Computed values

Q: What does HSE06 on r²SCAN geometries give for an In atom (bonded to 6 O at 2.06 to 2.44 Å) in amorphous In-Ga-Zn oxide (In:Ga:Zn = 4:2:3) (defect-free, quenched sample 5) (remark: such values missed their lab check, which had only other elements; a learned potential made the glass; the sign means little, as η is near 1)?
A: The C_Q(¹¹⁵In) is -331 MHz.

Task: estimate the r²SCAN result for an In atom (bonded to 5 O; 3.37 Å from the defect) at interstitial H (charge -1; as H on metal; nearest metals In at 1.8 Å, Zn at 2.2 Å, Zn at 2.5 Å, Zn at 3.2 Å and In at 3.3 Å) in a-In–Ga–Zn–O with cation ratio In:Ga:Zn = 5:1:6 (remark: such values missed their lab check, which had only other elements; a learned potential made the glass; usually not the lowest form at this charge).
Answer: C_Q(¹¹⁵In) 216 MHz and EFG asymmetry parameter η 0.65

Q: What does r²SCAN with semicore states give for an In atom (bonded to 6 O at 2.07 to 2.37 Å) in a-In–Ga–Zn–O with cation ratio In:Ga:Zn = 5:1:3 (quenched sample no. 4, free of defects) (remark: such values missed their lab check, which had only other elements; a learned potential made the glass)?
A: The C_Q(¹¹⁵In) is 276 MHz.

Q: What does LAK on r²SCAN geometries give for an In atom (bonded to 5 O; 3.90 Å from the defect) at an O vacancy holding two H (charge 0; as two H on metals; the missing O was bonded to 1 In and 2 Ga; nearest metals Ga at 1.8 Å, In at 2.1 Å, Ga at 2.5 Å, Zn at 3.3 Å and Ga at 3.4 Å) in amorphous In-Ga-Zn oxide (In:Ga:Zn = 2:3:1) (remark: such values missed their lab check, which had only other elements; a learned potential made the glass)?
A: The C_Q(¹¹⁵In) is 212 MHz.